First-principles data

formula & space group & case & theory & remark & result \\
\hline
α-cristobalite SiO2(101) with 4.9 single silanols per nm² & - & band of the bend of CH bonded to two C and Hf (the 5th highest in wavenumber of 6 such; 2 modes per cell) at the reacting site before the step O-Hf(C5H5)(NMe2)(OH)* + H2O → O-Hf(C5H5)(OH)2* + HNMe2 (earlier: HfCp(NMe2)3 binds at O-H and loses NMe2 as HNMe2, then H2O replaces the grafted group's NMe2 with OH, releasing HNMe2), 1.6 nm² cell & rev-vdW-DF2 & not checked against measurements & infrared band strength per cell for out-of-plane polarisation 0.2 km/mol \\
clean p(2×2)-reconstructed Si0.5Ge0.5(100) surface with asymmetric dimers & - & C atom (in CH3; bonded to 3 H, and to Si of the surface) of reacted AlMe2(OiPr) (split into C4H10AlO (on Ge and Si) and CH3 (on Si)), adsorbed at a surface density of 0.82 × 10¹⁴ per cm² & r²SCAN on r²SCAN+rVV10 geometries & one random arrangement of the alloy; other products may be lower & ground-state QTAIM charge of C -0.70 e; Bader charge of C with the core hole (hole charge included) -1.39 e; adsorbate's uptake of Bader electrons in response to core ionisation (overstates the charge transfer) 0.25 \\
Ge(110), with one H on each top Ge atom, after adsorbing 1.5 H per nm² & - & 1.36 nm² cell & HSE06//r²SCAN+rVV10 & a rebuilt layer, which a real surface needn't reach; r2SCAN+rVV10 missed its lab check on level shifts & valence band edge of the top half of the slab, referenced to the vacuum level -4.67 eV; vacuum-referenced CBM projected on the upper half of the slab -3.25 eV \\
Ni(tmeda)Cl2* + Al(CH3)2* → Ni(tmeda)Cl* + Al(CH3)2Cl* on the Al-terminated Ni2Al3(10-11) surface & - & tmeda: tetramethylethylenediamine & harmonic transition-state theory on optB88-vdW//rev-vdW-DF2 & the same calculation in rev-vdW-DF2 missed its lab check on barriers; a lower path, on which other bonds change too, may exist; a much lower path may exist & log10 of the forward reaction rate per site in s⁻¹ at unit coverages and 200 °C -1.1; log10 of the forward reaction rate per site in s⁻¹ at unit coverages and 300 °C 1.4; log10 of the forward reaction rate per site in s⁻¹ at unit coverages and 400 °C 3.1; lg(k_rev/s⁻¹) at 300 °C, site-normalised, unit coverages -3.4 \\
single Bi_ad on Si(111) with all top-layer Si atoms singly F-terminated & - & - & r²SCAN+rVV10 & this method missed its lab check on barriers; the search for paths was incomplete; the adatom is metastable, as it's lower once it enters or rearranges the surface; an idealized termination & ΔE_hop, easy direction 0.010 eV \\
V_O containing one H in a-SnO2 & - & charge 0, H coordinated by 2 Sn (1.81 Å, 1.85 Å), nearest-neighbour O of H at 2.67 Å & DFT-r2SCAN & a learned potential made the glass & Bader atomic charge of H -0.32 e \\
Cu2Al3 & No. 164 & freestanding 0.5-nm-thick (0001)-oriented thin film, 5 atomic layers, Al termination top and bottom, bulk-truncated d12(Al–Cu) = 0.95 Å & RPBE on rescaled r²SCAN geometries & not checked against measurements & per-atom excess energy E_exc vs. bulk (0 K) 0.377 eV atom⁻¹; excess energy per unit nominal surface area at 0 K 1.00 J/m^2 \\
the aqueous cleavage of the Si-N bond of SiF3-NHBH2 (a cluster model of SiBN) by H3PO4 & - & 3 further explicit waters, etchant at 1 mol/L, associative path & LC-ωPBE-D3(BJ)/SMD//B3LYP-D4 & this method missed its lab check; ωB97M-V's Si-N barriers are far below those from measured etch rates & activation free energy at 25 °C (largest rise from the reactants or any earlier minimum) 56.5 kJ mol⁻¹; lg(k/s⁻¹) per bond from Eyring theory at 25 °C and c(etchant) = 1 mol/L 2.9 \\